DFT results

formula; symmetry; case; lab value; theory; VBM depth below vacuum [eV]
SrCdSnH2; #156; (11-20) slab, film thickness 11.9 Å; -; DFT (LDA); 4.48
Ge7C; #8; (010) slab, film thickness 3.8 Å; -; PBE+D3; 5.00
KO3Br; #160; (11-20) slab, film thickness 12.1 Å; -; SCAN; 6.89
Ta2O5; #65; (010) slab, film thickness 19.7 Å; -; PBE0@PBE; 7.24
GaAlS3; #12; (001) slab, film thickness 13.5 Å; -; HSE06@PBE; 7.21
AlAs; -; thin (110)-oriented layer, ca. 8 Å thick, outermost arsenic exchanged for phosphorus; -; rVV10; 5.63
ordered Mo0.25W0.75S2; -; 2D sheet; -; DFT (PBEsol); 5.77
anatase TiO2; #141; (110) slab, film thickness 5.3 Å; TiO2 (anatase, I41/amd): ionisation energy = 7.3 eV (valence band maximum relative to vacuum); DFT (PBEsol); 7.26